Formula & Case & Method & Remark & Result \\
\hline
melt-quenched amorphous InGaZnO$_4$ (quench rate 270 K/ps) & In atom (bonded to 4 O; to 5 O without the defect; 2.65 Å from the defect) at an O vacancy (charge +2; the missing O was bonded to 2 In and 1 Ga; nearest metals In at 2.6 Å, In at 2.6 Å, Zn at 2.8 Å, In at 2.9 Å and Ga at 3.1 Å) & LAK on r2SCAN geometries & such values missed their lab check, which had only other elements; a learned potential made the glass & QCC C_Q for In-115 526 MHz \\
a-SiO$_2$ (4.1 OH/nm²) & band of the antisymmetric deformation of CH3 bonded to Si (4 modes per cell) at the reacting site after the step O-H* + SiMe3Cl → O-SiMe2Cl* + CH4, 1.5 nm² cell & r2SCAN+rVV10 & not checked against measurements; one small patch, and a learned potential made the glass; the product may have lower forms & infrared intensity per cell for polarization perpendicular to the surface 6.8 km/mol \\